{"compound": "In3Ga2AlN6", "space_group": "P3m1", "system": "neutral N vacancy (site 2 of 6), 36-atom cell, from the pure elements", "method": "AM05", "remark": "doubtful: it includes the strain energy of another functional's geometry", "formation energy [eV]": 1.43}
{"compound": "LaSH(100) surface", "space_group": "P4/nmm, #129", "system": "12.2-Å-thick slab", "method": "HSE06@PBE", "IP [eV]": 4.26}
{"compound": "MgHgS2", "space_group": "P4/mmm", "system": "(110) surface, 10.9 Å film", "method": "DFT-r2SCAN", "remark": "doubtful", "electronic density of states near the Fermi level (within about 0.2 eV) [states/eV per atom]": 0.142}
{"compound": "CoPtNi", "space_group": "P3m1, #156", "method": "WC", "remark": "doubtful: it includes the strain energy of another functional's geometry", "ΔEf [eV atom⁻¹]": 0.02}